Ta4NbV3C8 (Pmm2), Ge substituting for C (site 4 of 6), 1 in 16; r²SCAN; ΔE_sub: 4.25 eV
CoPt2Cu (R3m), (11-20) surface, 6.7 Å film; GGA-PBEsol; magnetic moment per atom: 0.62 μ_B/atom
CoNiCu3 (I4mm), (110) surface, 3.5 Å film; r2SCAN+rVV10 (remark: doubtful: it includes the strain energy of another functional's geometry); surface energy σ: 2.30 J m⁻²
tungsten ruthenium boride (WRuB4) (P-6m2, #187), (11-20) facet, 5.8 Å film; GGA-PBEsol; surface energy σ: 3.41 J m⁻²
Co-Ni-Al compound CoNiAl6 (P-6m2, #187), Zn-on-Al substitution (Zn(Al)) (next to 3 Ni), 4.17% Zn; GGA-PBEsol; near-Fermi-level density of states (DOS, window half-width ≈ 0.4 eV): 0.320 states/eV per atom
ordered Cd0.2Zn0.8Se0.8Te0.2 (Imm2, #44), (010) facet, 6.2 Å film; GGA-PBEsol; surface energy σ: 0.40 J m⁻²
MnSn2O2Cl2 (C2/m, #12), two-dimensional (2D) nanosheet, 2 layers; LDA (remark: not the ground state); maximum local spin moment: 4.328 μB
barium arsenide (Ba4As) (I4/m, #87); HSE; near-Fermi-level density of states (DOS, window half-width ≈ 0.4 eV): 0.733 states/eV per atom
PdTeSe (P2_1/m, #11); HSE; calculated VBM–CBM gap: 0.00 eV
Sr-Au-Ga compound SrAu6Ga4 (P-6m2, #187), In-on-Ga substitution (In(Ga)) (9-fold site), 1 in 12; TM (remark: doubtful: it includes the strain energy of another functional's geometry); ΔE_sub: 0.26 eV
ordered Sc4Se1.5S1.5 (C2/m, #12); MACE-MPA-0 (machine-learned potential); G_Hill: 39.31 GPa; polycrystalline Young's modulus (Hill): 100.0 GPa; highest Gamma-point phonon wavenumber of the calculated cell: 337.2 cm-1; formation energy referenced to the Cmmm phases of Sc4S3 and Sc4Se3: 17.35 meV/atom; Poisson's ratio νH in the Hill approximation: 0.272; longitudinal wave velocity of the polycrystalline aggregate: 5.625 km/s
Ba-Ir-Pt-Ga compound BaIrPtGa2 (P4/nmm, #129), (100) facet, 8.7 Å film; GGA-PBEsol; near-Fermi-level density of states (DOS, window half-width ≈ 0.2 eV): 0.467 states/eV per atom